First-principles data

AuAgMg4 (space group No. 12), 197Au Mössbauer effect by r2SCAN meta-GGA => quadrupole splitting (Au) -0.70 mm/s, field gradient Vzz (Au) -5.84 ×10²¹ V/m², field gradient's asymmetry (Au) 0.90
AuPtSb (space group No. 12), 197Au Mössbauer effect by r2SCAN meta-GGA => quadrupole splitting (Au) -1.61 mm/s, field gradient Vzz (Au) -15.0 ×10²¹ V/m², field gradient's asymmetry (Au) 0.26
Pt2IrRh (space group No. 129), 193Ir Mössbauer effect by r2SCAN meta-GGA => quadrupole splitting (Ir) -0.07 mm/s
In3AuSr3Ge2 (space group No. 189), 197Au Mössbauer effect by r2SCAN meta-GGA => quadrupole splitting (Au) -0.23 mm/s, field gradient Vzz (Au) -2.16 ×10²¹ V/m², field gradient's asymmetry (Au) 0.00
AuY2Ge (space group No. 38), 197Au Mössbauer effect by r2SCAN meta-GGA => quadrupole splitting (Au) -1.17 mm/s, field gradient Vzz (Au) -10.6 ×10²¹ V/m², field gradient's asymmetry (Au) 0.51
Y3Mg3IrPdCu (space group P-6), 193Ir Mössbauer spectrum by r2SCAN meta-GGA => quadrupole splitting (Ir) 3.66 mm/s, field gradient Vzz (Ir) 23.7 ×10²¹ V/m², field gradient's asymmetry (Ir) 0.00
AuAg2Ba6O (space group No. 14), 197Au Mössbauer effect by r2SCAN meta-GGA => quadrupole splitting (Au) -0.56 mm/s, field gradient Vzz (Au) -5.30 ×10²¹ V/m², field gradient's asymmetry (Au) 0.18
Al9Au2Ba3 (space group No. 71), 197Au Mössbauer effect by r2SCAN meta-GGA => quadrupole splitting (Au) 1.80 mm/s, field gradient Vzz (Au) 16.8 ×10²¹ V/m², field gradient's asymmetry (Au) 0.26